{"formula": "ordered Hf0.5Zr0.5O2", "sg": "Pc", "case": "Ag dopant on a Hf site, polar orthorhombic phase, Hf and Zr in alternate (001) planes, charge -2, spin 1/2, about C1 symmetry, nucleus: Hf with 7 O at 2.05 to 2.26 Å, 3.7 Å from the atom with the most spin", "xc": "hybrid DFT (HSE06)", "remark": "hardly checked against measurements for such a metal; the isotropic part lacks core polarization", "principal ¹⁷⁷Hf hyperfine value (smallest in size) [MHz]": 1.19, "principal ¹⁷⁷Hf hyperfine value (middle in size) [MHz]": 1.50, "principal ¹⁷⁷Hf hyperfine value (largest in size) [MHz]": 3.72}